Calculated properties

wurtzite gallium mononitride (P63mc, No. 186), Ga-site Rh, charge 0, spin 1, about C3v symmetry, nucleus: Ga with 4 N at 1.94 to 1.95 Å, 6.39 Å from the atom with the most spin, mean of 6 alike by PBEsol on HSE06 geometries → quadrupole coupling eQVzz/h of ⁶⁹Ga 2.89 MHz, net spin on the atom (in its Voronoi cell) 0.002 electrons